{"compound": "FeRhS4", "space_group": "P21/c", "method": "MS-PBEl", "density of electronic states g(E) within roughly 0.4 eV on either side of the Fermi level [states/eV per atom]": 0.638}
{"compound": "Ga2GeSr2", "space_group": "C2/m", "system": "neutral interstitial krypton atom, 30-atom host supercell", "method": "r2SCAN+D3(BJ)-ATM+SOC", "density of electronic states g(E) within roughly 0.4 eV on either side of the Fermi level [states/eV per atom]": 0.353}
{"compound": "rhombohedral Sb", "space_group": "R-3m", "system": "Fe substituting for Sb, 1 in 32", "method": "hybrid DFT (HSE06)", "density of electronic states g(E) within roughly 0.4 eV on either side of the Fermi level [states/eV per atom]": 0.163}
{"compound": "Ga3La2PdPt4", "space_group": "C222", "system": "tin substituting for gallium (8-fold site), 1/9 substitution", "method": "DFT-PBEsol", "density of electronic states g(E) within roughly 0.4 eV on either side of the Fermi level [states/eV per atom]": 0.476}
{"compound": "MgRh4Zn2In", "space_group": "P4/mmm", "system": "Au substituting for Mg, 1 in 4", "method": "DFT-PBEsol", "density of electronic states g(E) within roughly 0.4 eV on either side of the Fermi level [states/eV per atom]": 0.555}
{"compound": "B2 MnRh", "system": "ruthenium substituting for rhodium, 1/16 substitution", "method": "DFT-PBEsol", "density of electronic states g(E) within roughly 0.4 eV on either side of the Fermi level [states/eV per atom]": 0.786, "spin polarization ratio near the Fermi energy [%]": 70.73, "total magnetization of the cell [μ_B]": 63.6, "largest local magnetic moment (spin contribution) [μ_B]": 3.429}
{"compound": "Ca2In3Pt2Sn", "space_group": "Cm", "method": "DFT (r2SCAN)", "density of electronic states g(E) within roughly 0.4 eV on either side of the Fermi level [states/eV per atom]": 0.344}
{"compound": "Ca2Ga4Ge4LaY", "space_group": "C2/m", "method": "HISS", "density of electronic states g(E) within roughly 0.4 eV on either side of the Fermi level [states/eV per atom]": 0.276}
{"compound": "Mo3Al8", "space_group": "C2/m", "system": "Au substituting for Mo (11-fold site), 16.7% Au", "method": "vdW-DF-cx", "density of electronic states g(E) within roughly 0.4 eV on either side of the Fermi level [states/eV per atom]": 0.324}
{"compound": "InGaSb2", "space_group": "C222", "system": "Zn substituting for In (site 2 of 2), 1 in 9", "method": "DFT (r2SCAN)", "remark": "doubtful: the cells may differ in a second way, such as a distortion that only some of them made, so their differences needn't come from the stated change", "density of electronic states g(E) within roughly 0.4 eV on either side of the Fermi level [states/eV per atom]": 0.399}
{"compound": "CoPtNi2Al4", "space_group": "I4/mmm", "method": "hybrid DFT (HSE06)", "density of electronic states g(E) within roughly 0.4 eV on either side of the Fermi level [states/eV per atom]": 0.187, "spin polarization ratio near the Fermi energy [%]": 17.03, "largest local magnetic moment (spin contribution) [μ_B]": 1.613}
{"compound": "Au2InSr", "space_group": "R-3m", "system": "cadmium substituting for indium, 1/8 substitution", "method": "DFT-PBEsol", "density of electronic states g(E) within roughly 0.4 eV on either side of the Fermi level [states/eV per atom]": 0.453}
{"compound": "Ga3La2PdZn4", "space_group": "P-4m2", "system": "neutral lanthanum monovacancy, 30-atom host supercell", "method": "DFT-PBEsol", "density of electronic states g(E) within roughly 0.4 eV on either side of the Fermi level [states/eV per atom]": 0.460}
{"compound": "Fe4MnSi7", "space_group": "I4/mmm", "system": "middle pair", "method": "r2SCAN-L", "density of electronic states g(E) within roughly 0.4 eV on either side of the Fermi level [states/eV per atom]": 0.375, "spin polarization ratio near the Fermi energy [%]": 25.96, "total magnetization of the cell [μ_B]": 8.137, "largest local magnetic moment (spin contribution) [μ_B]": 3.356}
{"compound": "CoSiZr", "space_group": "P4/nmm", "system": "arsenic substituting for silicon, 1/8 substitution", "method": "DFT (LDA)", "density of electronic states g(E) within roughly 0.4 eV on either side of the Fermi level [states/eV per atom]": 0.716}
{"compound": "HfIrRhSc", "space_group": "F-43m", "system": "neutral antisite hafnium on the rhodium sublattice, 32-atom host supercell", "method": "DFT (r2SCAN)", "density of electronic states g(E) within roughly 0.4 eV on either side of the Fermi level [states/eV per atom]": 0.692}
{"compound": "La2Pt3HfGe4", "space_group": "P-4m2", "method": "hybrid DFT (HSE06)", "density of electronic states g(E) within roughly 0.4 eV on either side of the Fermi level [states/eV per atom]": 0.285}
{"compound": "AlAu3Pd", "space_group": "C2/m", "method": "DFT (r2SCAN)", "density of electronic states g(E) within roughly 0.4 eV on either side of the Fermi level [states/eV per atom]": 0.290}
{"compound": "As2BiSb", "space_group": "Pm", "system": "germanium substituting for arsenic (next to 2 Bi and 4 Sb), 1/16 substitution", "method": "hybrid DFT (HSE06)", "density of electronic states g(E) within roughly 0.4 eV on either side of the Fermi level [states/eV per atom]": 0.134}
{"compound": "Ag2AlInPd2Zr2", "space_group": "P-4m2", "method": "SCAN+rVV10", "density of electronic states g(E) within roughly 0.4 eV on either side of the Fermi level [states/eV per atom]": 0.393}
{"compound": "Pt5Se9Te", "space_group": "P1", "method": "r2SCAN-L", "density of electronic states g(E) within roughly 0.4 eV on either side of the Fermi level [states/eV per atom]": 0.268}
{"compound": "AlB2Mn2 MAB phase", "space_group": "Cmmm", "system": "magnesium substituting for aluminum, 1/5 substitution", "method": "DFT (r2SCAN)", "density of electronic states g(E) within roughly 0.4 eV on either side of the Fermi level [states/eV per atom]": 0.347, "spin polarization ratio near the Fermi energy [%]": 25.28, "total magnetization of the cell [μ_B]": 3.973, "largest local magnetic moment (spin contribution) [μ_B]": 0.986}
{"compound": "GaGe2Pd8", "space_group": "Immm", "system": "cadmium substituting for palladium (next to 2 Ga, 2 Ge and 7 Pd), with 4.17% cadmium", "method": "DFT-PBEsol", "density of electronic states g(E) within roughly 0.4 eV on either side of the Fermi level [states/eV per atom]": 0.319}
{"compound": "AlSc6Sn", "space_group": "P4/mmm", "system": "neutral antisite aluminum on the tin sublattice, 32-atom host supercell", "method": "DFT-PBEsol", "density of electronic states g(E) within roughly 0.4 eV on either side of the Fermi level [states/eV per atom]": 1.373}
{"compound": "MgSi3Sr2Zn4", "space_group": "P-4m2", "method": "r2SCAN+SOC", "density of electronic states g(E) within roughly 0.4 eV on either side of the Fermi level [states/eV per atom]": 0.232}
{"compound": "Al4Nb3Ni16Ta", "space_group": "P-43m", "method": "DFT (r2SCAN)", "density of electronic states g(E) within roughly 0.4 eV on either side of the Fermi level [states/eV per atom]": 0.831}
{"compound": "Ba2Fe2LiN3", "space_group": "C2/c", "method": "DFT (r2SCAN)", "density of electronic states g(E) within roughly 0.4 eV on either side of the Fermi level [states/eV per atom]": 0.152, "largest local magnetic moment (spin contribution) [μ_B]": 2.487}
{"compound": "Co2GaIr", "space_group": "F-43m", "system": "manganese substituting for cobalt (next to 4 Co and 4 Ir), with 12.5% manganese", "method": "DFT (r2SCAN)", "density of electronic states g(E) within roughly 0.4 eV on either side of the Fermi level [states/eV per atom]": 0.641, "spin polarization ratio near the Fermi energy [%]": -47.17, "total magnetization of the cell [μ_B]": 16.31, "largest local magnetic moment (spin contribution) [μ_B]": 3.470}
{"compound": "Sc5MoN6", "space_group": "C2/m", "method": "r2SCAN+SOC", "density of electronic states g(E) within roughly 0.4 eV on either side of the Fermi level [states/eV per atom]": 0.379}
{"compound": "AuIrV6", "space_group": "Pm-3", "system": "neutral antisite iridium on the gold sublattice, 32-atom host supercell", "method": "DFT-PBEsol", "density of electronic states g(E) within roughly 0.4 eV on either side of the Fermi level [states/eV per atom]": 1.014}
{"compound": "S8Ta2VW", "space_group": "P3m1", "system": "neutral tantalum monovacancy (site 2 of 2), 36-atom host supercell", "method": "rVV10", "density of electronic states g(E) within roughly 0.4 eV on either side of the Fermi level [states/eV per atom]": 0.440, "spin polarization ratio near the Fermi energy [%]": -11.52, "largest local magnetic moment (spin contribution) [μ_B]": 0.868}
{"compound": "Ag5Cu4", "space_group": "R3", "system": "gold substituting for silver (site 1 of 3), with 20% gold", "method": "r2SCAN+SOC", "density of electronic states g(E) within roughly 0.4 eV on either side of the Fermi level [states/eV per atom]": 0.274}